Calculated properties

compound & case & theory & remark & isotropic ⁷³Ge hyperfine coupling a [MHz] & axial ⁷³Ge hyperfine coupling b (A∥ = a + 2b) [MHz] \\
\hline
zinc-blende Si$_{0.5}$Ge$_{0.5}$ & Si vacancy paired with H at an interstitial site (V$_\text{Si}$–H$_\text{i}$), an ordered alloy, charge -1, spin 1, about C3v symmetry, nucleus: Ge with 4 Si at 2.40 to 2.42 Å, 4.09 Å from the atom with the most spin, mean of 6 alike & DD-PBE0 on HSE06 geometries & the isotropic part lacks core polarization & -4.22 & -0.92 \\